Simulation summary

rutile modification of TiO2, (111) film strained 50% of the way to the lattice of RhO2, space group Imma, the ideal rutile cell's axes a ≤ b, single domain at 0 K and fixed strain by PBEsol (remark: the same calculation in r2SCAN+rVV10 missed its lab check; undoped rutile TiO2 comes out much too soft) → lowest principal static dielectric constant 138, principal static dielectric constant ε2 (ε1 ≤ ε2 ≤ ε3) 213, largest eigenvalue of the static dielectric tensor 540
elementary step SiN(C(CH3)(NCH3))(CH3)* → Si* + Me-amd* over Ru(10-11), Me-amd: N,N'-dimethylacetamidinate by optB88-vdW//rev-vdW-DF2 (remark: not checked against measurements) → ΔE of reaction with adsorbates at infinite separation -0.38 eV
sinoite (disilicon dinitride oxide), (V_O + V_O) complex, charge -1, spin 1/2, about Cs symmetry, nucleus: Si with 1 O at 1.64 Å and 3 N at 1.72 to 1.73 Å, 3.07 Å from the atom with the most spin, mean of 2 alike by DD-PBE0 on HSE06 geometries → net spin within the atom's Voronoi cell 0.012 electrons
Pca2₁ HfO2 with Sc on 3.12% and Ta on 3.12% of the cation sites, zero stress, one Hf30ScTaO64 special quasirandom structure (SQS) by r2SCAN+rVV10 → effective coordination number of Sc 6.7, mean Sc bond length 2.159 Å, effective coordination number of Hf 6.8, mean Hf bond length 2.131 Å, effective coordination number of Ta 6.6, mean Ta bond length 2.045 Å
amorphous-phase InGaZnO4, 12 non-hydroxyl O atoms (those within 4 Å of the defect) at interstitial H (charge -1; as a hydroxyl; nearest metals In at 2.4 Å, Zn at 2.5 Å, Ga at 2.6 Å, Zn at 2.9 Å and In at 3.0 Å) by r²SCAN (remark: not checked against measurements; a learned potential made the glass; the structure isn't a minimum in HSE06; it may ionize in a larger cell; metals trap two of the electrons, and in HSE06 such forms are almost never as stable as charge +1; without the cell's charged background, about 0.2 eV higher per unit of positive charge) → mean initial-state chemical shift in O 1s binding energy with respect to the same sites in the defect-free host 0.17 eV
Au_4 on clean GaN(10-10), unreacted adsorbed state by PBEsol (remark: the same calculation in r2SCAN+rVV10 missed its lab check; a larger cell may hold a lower, longer shape) → energy of the heaped or upright form less the flat-lying form -0.07 eV
dissociation of adsorbed CH3CHCH2 into adsorbed CH2CHCH2 and H on Cu(111) by optB88-vdW//rev-vdW-DF2 (remark: the same calculation in rev-vdW-DF2 missed its lab check) → reaction barrier measured from the adsorbed reactant 1.11 eV, transition-state energy referenced to the vapour-phase reactant 0.64 eV
2H-tungsten diselenide (#194), Na_W center, optimal growth conditions for doping, Na at -2 eV and W at -1.8 eV on a chemical-potential scale where the pure elements are 0 by r2SCAN+rVV10 with HSE06 band edges (remark: an unsure finite-size correction; not checked against measurements) → formation energy in the -4 charge state with the Fermi level at the valence band maximum 8.98 eV
tetragonal molybdenum disilicide (#139), randomly distributed B_Si substitutional defects, c = 3.2/100 per lattice site, or 5% relative to Si sites only by r2SCAN on PBEsol geometries → density of states at the Fermi level 0.12 states/(eV atom)
polar orthorhombic (Pca21) HfO2 with Si on 6.25% of the cation sites, (001) film at +1% biaxial strain, one quasi-random Hf30Si2O64 cell by PBEsol (remark: not checked against measurements; the polar phase is strongly distorted) → unit-cell parameter a 5.317 Å, b-axis lattice constant 5.038 Å, lattice constant c 4.994 Å
monoclinic HfO2(001) hydroxylated to 7.6 bridged OH groups/nm², Hf atom (in C6H16HfN2; bonded to 2 N, and to 3 O of the surface) of the adsorbed product of the step O-H* + O-Hf(NEtMe)3* → (O)2Hf(NEtMe)2* + HNEtMe (earlier: Hf(NEtMe)4 binds at O-H and loses NEtMe as HNEtMe), at a coverage of 0.95/nm² by r2SCAN on r2SCAN+rVV10 geometries (remark: the product may have lower forms) → ground-state Bader charge of Hf 2.47 e, Bader charge of Hf with the core hole (hole charge included) 2.55 e, number of electrons gained by the adsorbate on core-hole formation from Bader analysis, which overestimates the charge transfer 0.48
orthorhombic Re2Sc5C7 (#65), r2SCAN-relaxed structure, c < a < b by r2SCAN with spin–orbit coupling + Boltzmann transport with a constant relaxation time (remark: the same calculation in r2SCAN missed its lab check on Hall coefficients for a constant mean free path; a component's sign depends on the scattering that is assumed; so anisotropic that a polycrystal's value can lie far from the mean) → ordinary RH at 295 K (H ∥ a, low-field limit, negative if electron-like) 7.16 ×10⁻¹⁰ m³/C, ordinary RH at 295 K (H ∥ b, low-field limit, negative if electron-like) 1.46 ×10⁻¹⁰ m³/C, weak-field ordinary Hall constant at 295 K for a c-axis field (positive if hole-like) 22.4 ×10⁻¹⁰ m³/C, directionally averaged low-field Hall coefficient R0 at T = 295 K 10.3 ×10⁻¹⁰ m³/C
gaseous TaCl2, name: tantalum dichloride by PBE0-D3(BJ)//ωB97X-D3(BJ) (remark: not checked against measurements; a ground state's spin is unsure) → IP_vert 8.14 eV, adiabatic ionization potential 7.76 eV, vertical electron affinity EA_v 1.34 eV, adiabatic electron affinity (AEA) 1.34 eV, anion VDE 1.40 eV
the gas-phase ion-pair formation e⁻ + AlMe(OSiH3) → Al(OSiH3)⁺ + CH3⁻ + e⁻ by r2SCAN-D4//ωB97X-D3(BJ) (remark: not checked against measurements) → minimum energy thermochemically required for the reaction at 0 K 10.31 eV
hexagonal cobalt (#194), cleavage fracture on a (0001) plane decorated with Zn_Co substitutional defects, Γ_Zn = 4.78 nm⁻² (1 per 4 primitive 2D cells), cell charge q = 0, cleaved between atomic planes spaced by 1.98 Å by RPBE on rescaled PBEsol geometries (remark: the same calculation in PBEsol missed its lab check) → change in relaxed cleavage energy per zinc atom (energy of segregation from the crystal to the cleaved surface, negative means embrittlement) -0.78 eV, relative change in relaxed cleavage energy compared with the pristine crystal -15.0 %
a free-standing (010) film of 2 cation layers cut from polar orthorhombic (Pca21) Hf0.5Zr0.5O2, polar axis c, Hf and Zr in alternate planes, bare by PBEsol on r2SCAN+rVV10 geometries (remark: not checked against measurements; the film left that phase as it relaxed, and what it became depends on the search) → slab energy in excess of the bulk crystal divided by the total area of both surfaces 1.585 J/m², energy with respect to the bulk monoclinic (P21/c) phase 1368.9 meV per cation, vacuum-level difference ΔE_vac between the two sides (absolute value) 0.00 eV
the gas-phase reaction BiH2(CF3) → BiH2 + CF3 by CCSD(T)//PBE0-D3(BJ) (remark: not checked against measurements) → reaction enthalpy for bond cleavage at 298 K 204.2 kJ mol⁻¹
AlH(CH3)2I* + Cu* → AlH(CH3)I* + Cu(CH3)* on Al-terminated θ-CuAl2(001) by rev-vdW-DF2 (remark: the saddle is only one stage's, and another may be higher; DFT didn't follow the whole path) → dTS(Al-C), breaking bond 2.03 Å, C-Cu bond length in the transition state (forming bond) 2.26 Å, modulus of the imaginary harmonic frequency of the transition structure on a rigid slab 21 cm-1, net QTAIM charge on the adsorbate in the transition state -1.35 e, ZPE correction to Ea,fwd -0.02 eV
α-quartz silicon dioxide, (Cu_i + N_O) complex, charge +2, spin 1, about C1 symmetry, nucleus: Cu with 1 N at 1.85 Å and 2 O at 1.91 to 2.21 Å, part of the defect, 1.85 Å from the atom with the most spin by PBEsol on HSE06 geometries → net spin within the atom's Voronoi cell 0.637 electrons
the gas-phase dissociation RhI(CO)3 → Rh(CO)3 + I by CCSD(T)//ωB97X-D3(BJ) (remark: not checked against measurements) → bond dissociation energy D_0 2.76 eV
the reaction Al(Me-amd)Cl* → AlCl* + Me-amd* on Al/Rh-terminated RhAl(110), Me-amd: N,N'-dimethylacetamidinate by harmonic transition-state theory on RPBE//rev-vdW-DF2 → log10 of the forward rate coefficient in s⁻¹ at 200 °C 5.8, log10 of the forward rate coefficient in s⁻¹ at 300 °C 6.8, log10 of the forward rate coefficient in s⁻¹ at 400 °C 7.6, base-10 logarithm of the per-site reverse rate constant in s⁻¹ at 300 °C and unit coverages 9.7
near-interface N dangling bond with three Ga back bonds for SiO2 on polar-oriented GaN, 0.8 Å into the GaN from interface 2, the N face, (000-1), of GaN against SiO2, total charge 0, reaction: N• + H2 → N-H + H by HSE06 (remark: one path at one site in one model; the reactants have a lower arrangement; not checked against measurements) → forward reaction barrier 0.05 eV, reaction energy, ΔE -0.71 eV
La_Hf–V_O pair at the 180° (010) DW in polar o-phase HfO2 (Pca2_1), Pbca-like wall with tetragonal mode reversed and polar layers in registry, q = +1, defect pair at (0, 0, 0) and (0.25, -0.25, -0.25) in the nonpolar parent cell, 3-fold coordinated O site, one pair per 53 Å² of wall by r2SCAN+rVV10 (remark: not checked against measurements; the defect's form is only metastable; uncorrected for its images' field, which can attract the wall; the defect changes its form as the wall passes) → defect energy offset between the two domains, magnitude 0.315 eV
B2H6 adsorbed on bare Pt(111), coverage 0.94 per nm², reacted: split into B2H3 (on Pt) and 3 × H (on Pt), 4 B-H bonds opened by vdW-DF2 (remark: the same calculation in r2SCAN+rVV10 missed its lab check) → reactive adsorption energy from the gas (negative if exothermic) -0.95 eV
Pca21-phase HfO2 in which Ce fills adjacent cation planes normal to a in turn, on 12.5% of the cation sites, stress-free Hf28Ce4O64 cell, monodomain, 1 = long axis, 3 = polarization direction with fluorite as the nonpolar reference by PBEsol (remark: not checked against measurements) → C11 359 GPa, C22 375 GPa, C33 357 GPa, C23 127 GPa, C13 116 GPa, C12 151 GPa
third transition state in the aqueous cleavage of the Ge-O bond of Ge(OH)3-OSi(OH)3 (a cluster model of SiGe's oxide) by H3PO4, 3 further explicit waters, etchant at 1 mol/L, associative path; at this point: Ge-O breaks by ωB97M-V/SMD//B3LYP-D4 → Wiberg bond index of the Ge–O bond to the leaving group 0.17, partial charge on the central Ge from IAO population analysis 1.78 e, IAO charge on the leaving O -0.88 e
2,2,6,6-tetramethyl-3,5-heptanedione (enol) adsorbed on hydroxylated monoclinic ZrO2(-111), with 4.5 bridging OH per nm², coverage 0.56 per nm², reacted: split into C11H19O2 (on Zr) and H (on O), 1 O-H bond opened by RPBE-D3//r2SCAN+rVV10 (remark: not checked against measurements; other products may be lower) → reactive adsorption energy from the gas (negative if exothermic) -1.59 eV
clean, distorted cubic TaN(100) surface, N atom (bonded to H and 2 Si, and to Ta of the surface) of intact adsorbed SiMe3(NHSiMe3), at a coverage of 0.65/nm² by RPBE ΔSCF on r2SCAN+rVV10 geometries (remark: not checked against measurements; the thin slab distorts; the surface is metastable, as it has a lower form; the slab is probably too thin, so it may be 0.4 eV off; at best metastable, as a reacted form is lower; the hole is probably overscreened in this small cell) → core-level N 1s binding-energy shift (relative to N bonded to H and 2 Si in gaseous SiMe3(NHSiMe3), after adding the adsorbate-free surface's work function) -0.14 eV
second transition state in the aqueous cleavage of the Si-Si bond of Si(OH)3-SiH3 (a cluster model of silicon) by acid hydrolysis with H3O⁺, 3 further explicit waters, etchant at 1 mol/L, associative path; at this point: Si-Si breaks and 3 H transfers by B3LYP-D4/C-PCM → Si–Si_LG distance (LG: leaving group) 3.244 Å, absolute value of the imaginary frequency 123 cm-1
Ir (Fm-3m), free-standing 1.16 nm thick (100) film, 6 atomic layers, with 6.7 Cl atoms/nm² adsorbed in an ordered layer on the top face by r²SCAN → geometry-optimised interlayer separation (layers 1 and 2 from the top) 1.859 Å, geometry-optimised interlayer separation (layers 2 and 3 from the top) 1.928 Å, geometry-optimised interlayer separation (layers 3 and 4 from the top) 1.940 Å
gaseous Pd(hfac)2⁺, doublet, cation of: bis(hexafluoroacetylacetonato)palladium by ωB97X-D3(BJ) → shortest Pd–O bond length (central atom to ligand) 1.935 Å, longest Pd(center)–O(ligand) distance 2.036 Å, smallest ∠(O–Pd–O) 88 °, largest ∠O–Pd–O 178 °
ligand-exchange pathway from Rh(CH2CHCH2)3 + BCl3 to Rh(CH2CHCH2)2Cl + BCl2CH2CHCH2 in the gas phase by transition-state theory with Eckart tunneling on ωB97M-V//ωB97X-D3(BJ) (remark: not checked against measurements; overstated, as the saddle lies below the reactants) → log10 P_rxn (per collision, T = 100 °C, high-pressure limit) -4.4, log10 P_rxn (per collision, T = 200 °C, high-pressure limit) -4.8, log10 P_rxn (per collision, T = 300 °C, high-pressure limit) -5.1, log10 P_rxn (per collision, T = 400 °C, high-pressure limit) -5.3